Si(111):H, one H on each top Si atom, after substituting Br for 2.6 H per nm², in-plane supercell area: 1.15 nm2 | r2SCAN+rVV10 (remark: from a provisional projection) | mean Br-Si ICOHP (added Br bonded to 1 Si) -6.04 eV | mean Br-Si bond order ICOBI (added Br bonded to 1 Si) 0.89